Compound	Functional	Minimum interfacial distance [angstrom]	Dipole-induced potential shift at the interface [eV]
LaSe(100) on a cubic GeTe(100) substrate	r²SCAN+rVV10	3.28	-1.55
Fm-3m Cu(110) on P21/c SrNb2O6(010)	r²SCAN+rVV10	1.94	0.912